DFT results

Hf$_2$Rh$_3$In (#123) by r²SCAN => electron occupation of the 5d subshell per hafnium atom 2.8, occupied Hf 5d band center relative to the Fermi level -3.42 eV, electron occupation of the 4d subshell per rhodium atom 8.3, occupied Rh 4d band center relative to the Fermi level -3.21 eV, electron occupation of the 5s subshell per indium atom 1.1, occupied In 5s band center relative to the Fermi level -6.92 eV
Hf$_2$RhAl$_3$ (#166) by r²SCAN => electron occupation of the 5d subshell per hafnium atom 3.0, occupied Hf 5d band center relative to the Fermi level -1.92 eV, electron occupation of the 4d subshell per rhodium atom 8.4, occupied Rh 4d band center relative to the Fermi level -3.03 eV, electron occupation of the 3p subshell per aluminum atom 2.3, occupied Al 3p band center relative to the Fermi level -3.49 eV
Ti$_3$FeRu$_4$ (#123) by r²SCAN => electron occupation of the 3d subshell per titanium atom 2.8, occupied Ti 3d band center relative to the Fermi level -2.47 eV, electron occupation of the 3d subshell per iron atom 6.4, occupied Fe 3d band center relative to the Fermi level -3.66 eV, electron occupation of the 4d subshell per ruthenium atom 7.4, occupied Ru 4d band center relative to the Fermi level -2.66 eV
Sb4SiTe7 (P-3m1) by r2SCAN+rVV10 => electron occupation of the 5p subshell per tellurium atom 4.2, centre of gravity of the occupied Te 5p states with respect to the top of the valence band -3.12 eV